Calculated properties

## molybdenum (Mo), +1% axial strain in the [111] direction
revPBE results
resistivity times mean free path, ρλ (in the basal plane): 6.244 10⁻¹⁶ Ω m²
resistivity times mean free path, ρλ (along c): 6.187 10⁻¹⁶ Ω m²
energy relative to the unstrained cell: 1.437 meV/atom
uniaxial stress, positive in tension: 2.664 GPa

## CuNiRu2 (space group P3m1), in the Ru2IrNi lattice
DFT-PBEsol results
resistivity times mean free path, ρλ (in the basal plane): 6.567 10⁻¹⁶ Ω m²
resistivity times mean free path, ρλ (along c): 9.598 10⁻¹⁶ Ω m²

## hexagonal close-packed lutetium
DFT-PBEsol results
resistivity times mean free path, ρλ (in the basal plane): 13.49 10⁻¹⁶ Ω m²
resistivity times mean free path, ρλ (along c): 5.811 10⁻¹⁶ Ω m²
Poisson's ratio (Hill average): 0.211
longitudinal speed of sound in a polycrystal: 3.048 km/s
transverse speed of sound in a polycrystal: 1.845 km/s
elastic Debye temperature: 201.1 K
measured: Poisson's ratio 0.261 (hcp), longitudinal speed of sound 2.765 km/s (293 K), transverse speed of sound 1.574 km/s (293 K), Debye temperature 166 K (298 K)

## α-lanthanum dicarbide
DFT-PBEsol results
resistivity times mean free path, ρλ (in the basal plane): 14.10 10⁻¹⁶ Ω m²
resistivity times mean free path, ρλ (along c): 9.611 10⁻¹⁶ Ω m²

## Ta2VMoC2 (space group P3m1)
DFT-PBEsol results
resistivity times mean free path, ρλ (in the basal plane): 13.54 10⁻¹⁶ Ω m²
resistivity times mean free path, ρλ (along c): 13.56 10⁻¹⁶ Ω m²
Poisson's ratio (Hill average): 0.282
longitudinal speed of sound in a polycrystal: 6.122 km/s
transverse speed of sound in a polycrystal: 3.371 km/s
elastic Debye temperature: 481.3 K

## AlB2-type yttrium diboride (space group P6/mmm), under 3 GPa pressure
DFT-r2SCAN results
resistivity times mean free path, ρλ (in the basal plane): 10.98 10⁻¹⁶ Ω m²
resistivity times mean free path, ρλ (along c): 14.93 10⁻¹⁶ Ω m²

## In (space group I4/mmm)
PW91 results
resistivity times mean free path, ρλ (in the basal plane): 7.532 10⁻¹⁶ Ω m²
resistivity times mean free path, ρλ (along c): 7.931 10⁻¹⁶ Ω m²

## B2 AuMg, -2.4% axial strain in the [001] direction
DFT-r2SCAN results
resistivity times mean free path, ρλ (in the basal plane): 8.773 10⁻¹⁶ Ω m²
resistivity times mean free path, ρλ (along c): 8.751 10⁻¹⁶ Ω m²
energy relative to the unstrained cell: -0.505 meV/atom
uniaxial stress, positive in tension: -0.643 GPa